Computed values

We ran PET-OMat-S (machine-learned potential) on neutral selenium on the sulfur site (Se(S)) (site 2 of 2) in Cu2In2S3Se (C2) (32-atom cell, from the pure elements) and found that its formation enthalpy is 0.15 eV.